DFT results

Within PET-OMat-S (machine-learned potential), Ga2AlB2P5 (space group Cm) is found to have a bulk modulus K of 101 GPa.
Within HSE06, the S_{O} defect (site 1 of 4) in La3GaO6 (space group Cmc2_1) (1 in every 24 substituted) is found to have a substitutional energy of 2.7 eV.
The Ga_{B} defect (site 3 of 3) in AlB6N7 (space group C2) (1 in every 24 substituted) was studied in DD-RSH-CAM+SOC, where its theoretical maximum gap around the Fermi energy equals 6.095 eV and its theoretical E_LUMO − E_HOMO equals 6.095 eV.
The B_{N} defect in TaMoN (space group P4/nmm) (1 in every 8 substituted) was studied in PBEsol, where its DOS within ~0.4 eV of E_F equals 0.308 states/eV per atom.
Within mBEEF, UCoGa5 (space group P4/mmm) is found to have a DOS within ~0.4 eV of E_F of 0.896 states/eV per atom.
Within PBEsol, ordered LaGa0.5Al2.5 (space group Amm2) is found to have a formation energy per atom of -0.5 eV per atom.
Pt4S3Se5 (space group Cm) was studied in r2SCAN+D3(BJ)-ATM, where its atomic volume equals 21 A^3/atom.
A (001) slab of Ca4IrPt (space group C2/c) (10.5 Å thick) was studied in MS-PBEl (remark: doubtful: it includes the strain energy of another functional's geometry), where its γ_surf equals 0.7 J/m2.
Within N12, the Na_{Sr} defect in tetragonal SrTiO3 (space group I4/mcm) (1 in every 8 substituted) (remark: doubtful: the moment doesn't fit the electron count, so bands are partly filled on this k-mesh) is found to have a net spin magnetic moment per cell of 0.574 μ_B and a maximum spin magnetic moment on a single atom of 0.032 μ_B.
The Pt_{Au} defect (14-fold site) in Mg4Au3Cu (space group R-3m) (1 in every 12 substituted) was studied in r2SCAN+SOC (remark: doubtful: it includes the strain energy of another functional's geometry), where its substitutional energy equals -0.5 eV.
The B_{Sn} defect in Ca2SnO4 (space group Pbam) (1 in every 4 substituted) was studied in LDA, where its net spin magnetic moment per cell equals 1 μ_B and its maximum spin magnetic moment on a single atom equals 0.518 μ_B.
Within r²SCAN, a (001) slab of SrPtIn (space group P2_13) (7.0 Å thick) is found to have a DOS within ~0.2 eV of E_F of 0.426 states/eV per atom.
Within HSE06, a (11-20) slab of CaMg5As4 (space group P-3m1) (4.3 Å thick) is found to have a γ_surf of 0.7 J/m2.
Within HSE06, Sc2V2AsP3O16 (space group Cm) (remark: doubtful: it includes the strain energy of another functional's geometry) is found to have an E_mix (ref. ScVP2O8 and ScVAs2O8, both C2/m) of 6.016 meV atom⁻¹.
A (110) slab of NbPdZn2 (space group P4/mmm) (8.1 Å thick) was studied in HSE06 (remark: doubtful), where its DOS within ~0.2 eV of E_F equals 0.524 states/eV per atom.
Ta2Mo (space group P-3m1) was studied in r²SCAN, where its lattice parameter a equals 4.614 angstrom and its c lattice constant equals 5.566 angstrom.
The Cu_{Pd}^0 defect (site 2 of 2) in Pd3Cu3Sn2 (space group Pmm2) (32-atom supercell) was studied in r²SCAN, where its average outward displacement of the defect's nearest neighbors equals -0.031 angstrom and its maximum host-atom displacement equals 0.100 angstrom.
Within DSH, Mg3Zn4S7 (space group Cm) is found to have a theoretical maximum gap around the Fermi energy of 4.599 eV and a theoretical E_LUMO − E_HOMO of 4.599 eV.
Within MS0, a (100) slab of YZrAs (space group P4/nmm) (10.2 Å thick) is found to have a DOS within ~0.2 eV of E_F of 0.963 states/eV per atom.
A neutral Se-on-Te antisite (site 4 of 4) in Hg3Zn2SeTe4 (space group Imm2) (30-atom cell) was studied in r²SCAN, where its theoretical E_LUMO − E_HOMO equals 0.075 eV.
A (110) slab of MnRuCoSi (space group F-43m) (4.0 Å thick) was studied in r²SCAN, where its DOS within ~0.2 eV of E_F equals 0.708 states/eV per atom, its spin polarisation in the vicinity of the Fermi level equals -2.92 % and its maximum spin magnetic moment on a single atom equals 3.604 μ_B.
Within PET-OMat-S (machine-learned potential), the Gd_{Ti} defect in Ti2C (space group I4_1/amd) (1 in every 16 substituted) is found to have a substitutional energy of 1.7 eV.
Ti3NbN (space group Pm-3m) was studied in PBEsol, where its DOS within ~0.4 eV of E_F equals 0.682 states/eV per atom.
A film with its surfaces parallel to the (100) planes of La3B2N4 (film thickness ~7 Å) was studied in HISS, where its theoretical band gap equals 0.0 eV.